Simulation summary

compound	space group	case	theory	remark	result
β-Si₃N₄(0001) surface terminated with 6.0 NH₂ and 6.0 NH per nm²	-	band of the rock of CH3 bonded to C (mixed with the rock of CH3 bonded to N; the higher in wavenumber of 2 such; 2 modes per cell) at the reacting site before the step N-Hf(NH2)(NEtMe)2* + NH3 → N-Hf(NH2)2(NEtMe)* + HNEtMe (earlier: Hf(NEtMe)4 binds at N-H and loses NEtMe as HNEtMe, then NH3 replaces the grafted group's NEtMe with NH2, releasing HNEtMe), 1.5 nm² surface cell	PBEsol	such values missed their lab check in r2SCAN+rVV10	intensity-weighted mean harmonic frequency 1054 1/cm
clean Ru(0001)	-	band of the bend of CH bonded to two C and Ru (mixed with the C-C stretch of CH bonded to two C and Ru; the 4th highest in wavenumber of 6 such; 2 modes per cell) at the reacting site after the step RuCp2 → C10H9Ru* + H* (RuCp2 dissociates at a C-H bond of a ring), 1.0 nm² surface cell	PBEsol	such values missed their lab check in r2SCAN+rVV10; the product may have lower forms	intensity-weighted mean harmonic frequency 986 1/cm
clean W(110)	-	band of the bend of CH bonded to two C and Ru (mixed with the C-C stretch of CH bonded to two C and Ru; the highest in wavenumber of 6 such; 2 modes per cell) at the reacting site after the step RuCp2 → Ru(C5H5)* + C5H5*, 1.1 nm² surface cell	r2SCAN+rVV10	such values missed their lab check in r2SCAN+rVV10; the product may have lower forms	intensity-weighted mean harmonic frequency 1446 1/cm; harmonic wavenumber after deuteration (H → D) 1330 1/cm
α-cristobalite SiO2(101) with 4.9 single silanols per nm²	-	band of the Si-O stretch of OH bonded to Hf and Si (one mode per cell) at the reacting site before the step O-HfI3* + H2O → O-HfI2(OH)* + HI (earlier: HfI4 binds at O-H and loses I as HI), 1.6 nm² cell	rev-vdW-DF2	such values missed their lab check in r2SCAN+rVV10; less sure, as it couples to atoms that were held	harmonic frequency ω 788 1/cm
hydroxylated α-Al₂O₃(0001) slab bearing 15.3 bridging OH per square nanometer of surface	-	band of the bend of OH bonded to two Al (the 4th highest in wavenumber of 4 such; one mode per cell) at the reacting site after the step O-H* + MoCl5 → O-MoCl4* + HCl, 1.4 nm² surface cell	r2SCAN+rVV10	such values missed their lab check in r2SCAN+rVV10; the product may have lower forms	harmonic frequency ω 820 1/cm; harmonic wavenumber after deuteration (H → D) 609 1/cm
Si(100)-(2×1), with one H on each dimer atom	-	gain peak (mostly the antisymmetric C-H stretch of CH3 bonded to C; the lower in wavenumber of 2 such) in the infrared difference spectrum (after less before, reacting groups only, field normal to the surface, 20 cm-1 line width) of the step Si-H* + Ir(acac)3 → Si-Ir(acac)2* + Hacac, 1.2 nm² cell	r2SCAN+rVV10	the product may have lower forms	harmonic frequency ω 3090 1/cm
2H-MoS2	P63/mmc	N on S's site next to W on Mo's site, 2H polytype, at the measured lattice, charge 0, Cs symmetry, local vibrational mode: the 3rd highest of 3	PBEsol	-	harmonic frequency ω 548 1/cm
zinc(II) oxide	-	sodium-gallium pair (NaZn–GaZn), charge 0, C1 symmetry, local vibrational mode: the 2nd highest of 3 found about its light atoms, mostly of atoms other than the defect's Na	RPBE at r2SCAN's lattice	its lab check passed, but had no case like this; the defect has a further local mode, which wasn't calculated; may lie within the host's longitudinal optical band	harmonic frequency ω 590 1/cm
clean Mo(110)	-	band of the wag of CH2 bonded to C and three Mo (one mode per cell) at the reacting site after the step ZnEt2 → ZnEt* + Et*, 1.1 nm² surface cell	PBEsol	such values missed their lab check in r2SCAN+rVV10; the product may have lower forms	harmonic frequency ω 1132 1/cm
cubic Y2O3	Ia-3	Si on Y's site next to interstitial H, charge 0, C3 symmetry, local vibrational mode: the highest of 4, mainly a stretch of Si-H	RPBE at r2SCAN's lattice	the structure may be metastable in r2SCAN	harmonic frequency ω 2297 1/cm
hydroxylated monoclinic HfO2(-111), with 2.3 terminal OH and 2.3 bridging OH per nm²	-	band of the Hf-O stretch of OH bonded to Hf (one mode per cell) at the reacting site before the step O-H* + SiCl4 → O-SiCl3* + HCl, 1.3 nm² cell	r2SCAN+rVV10	such values missed their lab check in r2SCAN+rVV10; less sure, as it couples to atoms that were held	harmonic frequency ω 540 1/cm
wurtzite GaN	P63mc	Si on Ga's site next to interstitial N, charge +1, Cs symmetry, local vibrational mode: the 10th highest of 11, in a phonon gap	r2SCAN	its lab check passed, but had no case like this	harmonic frequency ω 386 1/cm; harmonic vibrational frequency with the defect's ¹⁴N replaced by ¹⁵N 386 1/cm; harmonic frequency with the defect's ²⁸Si replaced by ³⁰Si 381 1/cm
indium(III) phosphide	-	hydrogen-hydrogen pair (Hᵢ–Hᵢ), charge 0, D2d symmetry, local vibrational mode: the 3rd highest of 3, mainly a rattling of the whole H2 molecule	RPBE at r2SCAN's lattice	-	harmonic wavenumber for a supercell of 64 lattice sites with single-k-point sampling 556 1/cm
2H-tungsten disulphide	-	hydrogen-vacancy pair (Hᵢ–Va_W), 2H polytype, at the measured lattice, charge 0, Cs symmetry, local vibrational mode: the highest of 3, mainly a stretch of S-H	r2SCAN	-	harmonic frequency ω 2574 1/cm; harmonic wavenumber with deuterium substituted for the hydrogen atom of the defect 1847 1/cm; harmonic LVM frequency with S-34 replacing one S-32 atom located 1.35 Å from the defect's H atom 2572 1/cm
otherwise H-terminated Ge(001)-2×1	-	band of the antisymmetric deformation of GeH3 bonded to Ge (4 modes per cell) at the reacting site after the step Ge2H6(g) → GeH3* + GeH3* (at the two atoms of one dimer (bare Ge and bare Ge)), 2.6 nm² surface cell	r2SCAN+rVV10	the product may have lower forms	intensity-weighted mean harmonic frequency 877 1/cm; harmonic wavenumber after deuteration (H → D) 623 1/cm
clean Ir(111)	-	band of the Ir-Si stretch of Si bonded to three C and Ir (mixed with the skeletal bend at Si bonded to three C and Ir; one mode per cell) at the reacting site before the step Cl* + SiMe3* → SiMe3Cl (earlier: SiMe3Cl dissociates at its bond to Cl), 1.0 nm² surface cell	rev-vdW-DF2	such values missed their lab check in r2SCAN+rVV10	harmonic frequency ω 303 1/cm